DFT results

Q: What does r²SCAN+rVV10 give for Ca3SnGe2Te6 (space group Pm)?
A: The E_form is -1.00 eV atom⁻¹.

Task: estimate the DFT (r2SCAN) result for Li2Zr5Se8 (space group C2/m).
Answer: E_form -1.51 eV atom⁻¹

Q: What does DFT (r2SCAN) give for YRe2AlC (space group Cmcm)?
A: The E_form is -0.36 eV atom⁻¹.

Task: estimate the hybrid DFT (HSE06) result for Cs2LiTaS4 (space group Fddd).
Answer: E_form -1.43 eV atom⁻¹